Calculated properties

1. Cd2Zn2SSe3 [P3m1], Bi substituting for Se (next to 4 Zn), 1 in 12: PBEsol+D3 (remark: doubtful: the moment doesn't fit the electron count, so bands are partly filled on this k-mesh) total spin moment per cell 0.556 μB, highest spin magnetic moment among all atomic sites 0.114 μB